{"compound": "tetragonal K₂PtCl₄", "space_group": "P4/mmm", "method": "PBE", "formation energy [eV atom⁻¹]": -1.4, "measured": "formation enthalpy -1054.4 kJ/mol (298 K)"}
{"compound": "WReS₄", "system": "isolated sheet", "method": "PET-OMat-S (machine-learned potential)", "formation energy [eV atom⁻¹]": -0.6}
{"compound": "Ag2In2Si", "space_group": "Cm", "method": "PBEsol", "formation energy [eV atom⁻¹]": 0.2}
{"compound": "In2Sb2PAs3", "space_group": "Pmm2", "method": "PBEsol", "formation energy [eV atom⁻¹]": 0.0}
{"compound": "Hf5SiN8", "space_group": "F-43m", "method": "LDA", "formation energy [eV atom⁻¹]": -2.0}
{"compound": "orthorhombic PbSnCl₆", "space_group": "Pmma", "method": "optB88-vdW", "formation energy [eV atom⁻¹]": -1.0}
{"compound": "orthorhombic Pt₃Cd₃Ga₂", "space_group": "Pmm2", "method": "WC", "remark": "doubtful: it includes the strain energy of another functional's geometry", "formation energy [eV atom⁻¹]": -0.2}
{"compound": "trigonal Zn₆Te₅O", "space_group": "P31m", "method": "PBEsol", "formation energy [eV atom⁻¹]": -0.5}